DFT results

| compound | symmetry | case | method | remark | magnetic moment per atom [μB/atom] | expt. |
|---|---|---|---|---|---|---|
| Fe4Co | Fmmm | +2% uniaxial strain along [010] | LDA | - | 2.39 | - |
| TaCrN₂ | P4/mmm | - | PBEsol | - | 0.57 | - |
| ZnV₃O₇ | R3̄ | - | PBE+U | - | 0.00 | - |
| LaLuFe₂O₆ | R32 | - | PBEsol | - | 0.58 | - |
| K₂MnF₄ | I4/mmm | (001) biaxial strain, ε = +0.5% | PBEsol | - | 0.00 | - |
| WCo2Si | Fm-3m | - | AM05 | - | 0.18 | - |
| FePtPd₂ | Fm3̄m | external pressure of 2 GPa | PBE | - | 0.98 | - |
| Bi₂Co₄O₉ | Pbam | - | r2SCAN | - | 0.00 | - |
| CaCoNiBi₂ | I4̄m2 | - | PBEsol | - | 0.19 | - |
| rock-salt NdS | - | - | r2SCAN | - | 1.78 | - |
| BaMnSb₂ | I4/mmm | - | PBE | - | 0.00 | - |
| Ni₃Fe | Pmmn | applied [100]–[001] shear of +3% | PBE | - | 1.18 | unstrained Fe0.25Ni0.75 (Pm-3m): saturation moment per atom = 1.22 μB (single crystal, 300 K, atomically ordered, volume magnetization) |
| Sn₂CoZnS₄ | P4/mmm | - | optB86b-vdW | doubtful | 0.20 | - |
| AgInV₂O₆ | Cmcm | - | PBE+U | - | 0.00 | - |
| ErVO₄ | I4̄m2 | - | r2SCAN | - | 0.50 | - |
| BiVSe₄ | P6̄m2 | (0001) biaxial strain, ε = +1% | PBE+D3(BJ) | - | 0.17 | - |
| CsMnH₃ | Pm3̄m | - | r2SCAN | - | 0.00 | - |
| Fe7Pd | Cmmm | +1% uniaxial strain along [100] | PBEsol | - | 2.18 | - |
| MnCoNi₂ | Pmmm | - | PBE | not the ground state | 1.55 | - |
| Sr₂TiCrO₆ | P4/mmm | - | TPSS | - | 0.20 | - |
| WCrSb2 | P-6m2 | on the lattice of WMoSb2 | rSCAN | - | 0.92 | - |
| Ru4N3 | I4/mmm | on the lattice of Nb4N3 | PBEsol | - | 0.10 | - |
| NiAs-type CrSb | - | - | PBE | - | 1.41 | - |
| MnBr2 | - | sheet, on the lattice of FeBr2 | revPBE | - | 1.67 | - |